Q: What does DFT-PBE give for a neutral Ge vacancy (VGe) (site 2 of 5) in ordered Si$_{0.5}$Ge$_{2.5}$N$_4$ [Pm] (28-atom cell) (remark: doubtful)?
A: The largest on-site spin moment is 0.693 μ_B.

Task: estimate the DFT-PBE result for a (11-20)-oriented surface of KNdO$_2$ [R-3m] (5.4 Å film).
Answer: largest on-site spin moment 2.851 μ_B

Task: estimate the DFT (r2SCAN) result for MnCdV$_2$O$_7$ [C2].
Answer: largest on-site spin moment 4.045 μ_B and energy of mixing ΔE$_{mix}$ (reference states: Mn$_2$V$_2$O$_7$ and Cd$_2$V$_2$O$_7$, both in space group C2/m) 1.793 meV atom⁻¹

Task: estimate the r²SCAN+rVV10 result for an In atom occupying a Sn lattice site (InSn) in a sheet of SnSb$_2$Te$_4$ (1 in 4).
Answer: largest on-site spin moment 0.149 μ_B

Q: What does DFT-PBE give for nickel oxide (NiO) [R-3m]?
A: The largest on-site spin moment is 1.405 μ_B.
As measured, it has an ordered moment of 2 μB (rhombohedral, for Ni, neutron diffraction).

Q: What does DFT (LDA) give for a (001)-oriented surface of manganese molybdate (MnMoO$_4$) [P2/c] (7.1 Å film) (remark: not the ground state)?
A: The largest on-site spin moment is 2.844 μ_B.

Q: What does DFT (r2SCAN) give for InSi$_{19}$C$_{20}$ [R3m] (remark: doubtful: the moment doesn't fit the electron count, so bands are partly filled on this k-mesh)?
A: The largest on-site spin moment is 0.133 μ_B.

Task: estimate the PBE+D3 result for a Cd atom occupying an In lattice site (CdIn) (site 2 of 2) in ordered InGa$_{0.5}$Al$_{0.5}$O$_3$ [R3] (1 in 8).
Answer: largest on-site spin moment 0.123 μ_B

Q: What does DFT-PBEsol give for a (100)-oriented surface of orthorhombic lutetium chromite (5.5 Å film) (remark: not the ground state)?
A: The largest on-site spin moment is 2.185 μ_B.

Task: estimate the DFT-PBEsol result for MnSbSe$_2$I [C2/m].
Answer: largest on-site spin moment 4.248 μ_B

Q: What does DFT (LDA) give for a free-standing 2D crystal of CdCl2-type cobalt chloride (1 layer)?
A: The largest on-site spin moment is 2.419 μ_B.

Q: What does DFT-PBE give for a Mo atom occupying a Nb lattice site (MoNb) in TaNbO$_5$ [P1] (1 in 4)?
A: The largest on-site spin moment is 0.768 μ_B.